When trigonal titanium tin sulfide TiSn2S6 [P-3m1] (+0.8% biaxial strain in the (0001) plane) is calculated with PBE+D3(BJ), the volume per atom is 21 Å^3/atom.